DFT results

r2SCAN+rVV10 gives a Br atom (bonded to Ti of the surface; one of 2 alike) of reacted SiBr4 (split into Br2Si (on Si and Ti) and 2 × Br (on Ti)) on bare TiSi2 (001) substrate (C54 phase) (coverage 0.64 per nm²) (remark: the thin slab distorts; the surface is metastable, as it has a lower form; other products may be lower) a distance from adsorbate Br to the bonded surface Ti atom of 2.43 Å and a height h above the top non-H atom of the adsorbate-free slab of 2.5 Å.